- GaAl3Sr6As8 (P1): PBEsol average electron effective mass 0.29 m₀
- BaSe2S (P-42_1m), Ca on the Ba site, 1/8 substitution: r2SCAN ΔE_sub 0.96 eV
- Au5Cu4Ga2 (C2/m), (100) surface, 12.8 Å film: GAM density of electronic states g(E) within roughly 0.2 eV on either side of the Fermi level 0.329 states/eV per atom
- InSeO3F (P2_1/m), (010)-oriented surface, t_film = 10.2 Å: HSE06 ⟨dNN⟩ 1.839 Å, film thickness measured between the outermost atomic centers 9.184 Å, minimum nearest-neighbour distance 1.660 Å
- Zn2CdSe3 (I-4m2), neutral Zn vacancy, 30-atom host supercell, chemical potentials taken from the elemental phases: PET-MAD-S 1.6 (machine-learned potential) energy of formation 3.44 eV
- Cd2MgS2Se (Cm), neutral Cd vacancy (site 4 of 4), 36-atom host supercell, chemical potentials taken from the elemental phases: LDA (remark: doubtful: it includes the strain energy of another functional's geometry) energy of formation 3.78 eV
- Ag4TeSe3S2 (Cm): PET-OMat-S (machine-learned potential) mean atomic volume 21.3 A^3/atom
- FeScSi, film with its surfaces parallel to the (100) planes, around 10 Å in thickness, indices relative to the ordered structure's axes, outermost Fe exchanged for Ni: SOGGA density of electronic states g(E) within roughly 0.2 eV on either side of the Fermi level 0.592 states/eV per atom, near-EF spin polarization -6.85 %, maximum site-projected spin moment 0.500 μ_B
- Cu4Au (Immm): PET-OMat-S (machine-learned potential) lowest q = 0 optical phonon frequency ν_opt (minus sign if imaginary) 83.71 cm^-1
- kutnahorite (MnCaC2O6), Ag on the Ca site, 1/4 substitution: mBEEF total spin moment per cell 19 μ_B, maximum site-projected spin moment 4.580 μ_B
- NiIn7Se8 (P3m1), two dopants in close proximity: optPBE-vdW (remark: doubtful: the moment doesn't fit the electron count, so bands are partly filled on this k-mesh) total spin moment per cell 3.763 μ_B, maximum site-projected spin moment 1.113 μ_B
- ZnKP (P6_3/mmc), (11-20)-oriented surface, t_film = 6.1 Å: PBEsol+D3(BJ) VBM depth below vacuum 3.73 eV